compound	case	theory	remark	Gibbs free energy change on adsorption (harmonic) at 200 °C and 10 Pa [eV]	Gibbs free energy change on adsorption (harmonic) at 300 °C and 10 Pa [eV]	Gibbs free energy change on adsorption (harmonic) at 400 °C and 10 Pa [eV]
CH2CHCHCO adsorbed on Al/Ru-terminated RuAl(110)	-	RPBE//rev-vdW-DF2	the same calculation in rev-vdW-DF2 missed its lab check on binding energies	0.15	0.46	0.77
Al(acac)I2 adsorbed on Al/Cu-terminated θ-CuAl2(101)	acac: acetylacetonate	optB88-vdW//rev-vdW-DF2	the same calculation in rev-vdW-DF2 missed its lab check on binding energies; some starts fell apart, so it may be short-lived	0.26	0.58	0.91